Computed values

- SZO in Pm$\bar{3}$m, at p = 5 GPa: PET-MAD-S 1.6 (machine-learned potential) aggregate compressional wave velocity V$_P$ 7.607 km/s, shear sound speed (polycrystalline) 4.302 km/s, Debye temperature (elastic) 593.7 K
- Hf$_5$SiN$_8$ in F$\bar{4}$3m: PET-OMAD-S (machine-learned potential) aggregate compressional wave velocity V$_P$ 6.063 km/s, shear sound speed (polycrystalline) 3.251 km/s, Debye temperature (elastic) 469.6 K